First-principles data

formula	symmetry	system	functional	result
orthorhombic Ti$_2$ZrPb$_3$O$_9$	Pmm2	-	the study of doping limits (r²SCAN, against HSE06's band edges)	p-type doping limit above the valence-band top 0.74 eV
hexagonal Fe$_3$Mn$_2$Ge	P6$_3$/mmc	(0001) surface	DFT (r2SCAN)	surface energy 1.98 J/m²